Simulation summary

formula, space group, case, method, remark, result
Sr2K2NiO2Se2, I4/mmm, -, DFT-PBEsol, -, lowest optical phonon at the zone centre (negative if imaginary) 69.15 cm⁻¹
N3Y2Zr, P-3m1, at 16 GPa, PET-OMAD-S (machine-learned potential), -, lowest optical phonon at the zone centre (negative if imaginary) 162.4 cm⁻¹
Al2Cu3Ni, Cmmm, -, DFT-HSE06, without LO-TO splitting, highest zone-center phonon 317 cm-1
AgLa2Y, P4/mmm, -, HSEsol, without LO-TO splitting, highest zone-center phonon 143 cm-1